First-principles data

GGA-PBEsol predicts that TiSnS4 [Imma] has a heat of formation of -0.84 eV/atom.